Calculated properties

Task: estimate the DFT-PBEsol result for a (010)-oriented GeSi4C surface (#44) (thickness t = 3.6 Å).
Answer: ionization energy 4.40 eV